First-principles data

## Ti$_2$Ir$_2$Co$_2$ZnGa (space group No. 115)
PET-OMat-S (machine-learned potential) results
bulk modulus K: 197 GPa

## Ba3SrRh2O9 (space group P-3m1)
PET-OMat-S (machine-learned potential) results
bulk modulus K: 83 GPa

## Pd$_4$In$_3$Sn$_3$ (space group No. 2)
PET-OMat-S (machine-learned potential) results
bulk modulus K: 78 GPa

## Mo$_3$Zn (space group No. 223)
PET-OMat-S (machine-learned potential) results
bulk modulus K: 205 GPa

## ordered Cd$_{0.5}$Hg$_{0.5}$Se$_{0.75}$S$_{0.25}$ (space group No. 6)
SevenNet-0 (machine-learned potential) results
bulk modulus K: 45 GPa

## ZrGaAl$_2$ (space group No. 123)
vdW-DF2 results
bulk modulus K: 80 GPa

## ordered Mg$_2$Ga$_{0.5}$In$_{2.5}$ (space group No. 123)
SevenNet-0 (machine-learned potential) results
bulk modulus K: 40 GPa

## ZrAl$_2$N (space group No. 65)
PET-OMAD-S (machine-learned potential) results
bulk modulus K: 138 GPa